HSE06 gives a Cl–Na defect pair (Cl_Te–Na_Cd) in sphalerite-type CdTe (remark: shallow levels aren't counted) an only stable charge of 0 e. r²SCAN predicts that the (11-21) surface of Ca3AgAl3Ge2 (space group P-62m) (ending in 2 Ge over 2 Ca) has a work function of 3.78 eV. r²SCAN predicts that the hexagonal Cl3 Nd1 O12 (10-11) surface (space group No. 176) (terminated by O (out of 4 O) over O (out of ClO), O (out of ClO), Cl (out of ClO), O, Cl (out of ClO), 3 O (out of 4 O) and O) (remark: 4f levels left out) has a filled surface states above valence top of 0.54 eV and a tensile surface stress averaged over directions of 0.7 N/m. r2SCAN+U predicts that the monoclinic B2 O4 V1 (110) surface (space group No. 15) (terminated by O over B) has a surface energy of 0.82 J/m². r2SCAN with HSE06 band edges predicts that a vacancy on the Al sublattice (V_Al) in hexagonal Al1 In1 O3 (space group No. 194) (in the growth regime where the defect forms most readily) (remark: further charges may be stable) has a formation energy with Fermi level at valence band top (charge +3) of 4.90 eV, a formation energy with Fermi level at valence band top (charge +2) of 4.38 eV, a formation energy with Fermi level at valence band top (charge +1) of 5.16 eV, a formation energy with Fermi level at valence band top (charge 0) of 5.61 eV, a formation energy with Fermi level at valence band top (charge -1) of 7.32 eV and a formation energy with Fermi level at valence band top (charge -2) of 8.92 eV. r2SCAN+rVV10 predicts that a self-trapped electron in Ba6Te3SeS2 (space group C2/m) (remark: no self-trapped carrier was found) has a trapping energy of 0.00 eV. r²SCAN predicts that the cubic Ba1 Pd1 Si1 (110) surface (space group No. 198) (terminated by Ba over Ba1 Pd1 Si1) has a tensile surface stress averaged over directions of 0.4 N/m. r²SCAN gives Co at infinite dilution in orthorhombic O8 Ru3 Ti1 (space group No. 71) (remark: it replaces Ti; with a chemical potential of -7.78 eV for the replaced atom) a heat of solution from its element of -1.49 eV. r2SCAN with HSE06 band edges gives an interstitial O atom (O_i) in alpha-Si3N4 (space group No. 159) a unpaired electrons (charge +1) of 1, a unpaired electrons (charge 0) of 0.00 and a unpaired electrons (charge -2) of 0.00. r2SCAN+rVV10 predicts that the (011) surface of BaYAgSe2S (space group Cmcm) (ending in Ag over Se) has a calculated gap at face of 1.36 eV. HSE06 gives a N–Nb defect pair (N_O–Nb_Zr) in monoclinic ZrO2 a transition level above valence band (+3/0) of 1.53 eV, a transition level below conduction band (+3/0) of 3.68 eV, a transition level above valence band (0/-1) of 4.24 eV, a transition level below conduction band (0/-1) of 0.97 eV, a transition level above valence band (-1/-2) of 4.79 eV and a transition level below conduction band (-1/-2) of 0.41 eV. HSE06 predicts that La on Hf's site next to Sr on Hf's site in monoclinic HfO2 (space group P21/c) (remark: the host may rearrange around La_Hf–Sr_Hf(0); the host may rearrange around Sr_Hf(0)) has a binding energy (positive if they attract) (between neutral defects) of 0.72 eV. HSE06 gives a Hf–Si defect pair (Hf_La–Si_La) in A-type La2O3 (remark: the host may rearrange around Hf_La–Si_La(0)) a transition level above valence band (+2/0) of 4.47 eV and a transition level below conduction band (+2/0) of 0.83 eV. r²SCAN gives the cubic Al20 Gd1 V2 (111) surface (space group No. 227) (terminated by 3 Al over 3 Al and 6 Al) a work function of 4.47 eV. HSE06 predicts that the cubic O6 Sn1 Sr2 Zr1 (210) surface (space group No. 225) (terminated by a half-occupied layer of Sr2O2 over ZrSnO4, from the bulk band edges) has an ionization potential of 5.63 eV. r2SCAN+rVV10 gives tetragonal P1 Sc1 Sr1 (space group No. 129) a layer thickness between outermost nuclei of 5.88 Å, a layer strain when freed of -1.1 %, a layer spacing in the crystal of 9.66 Å and a shortest contact between layers of 4.65 Å.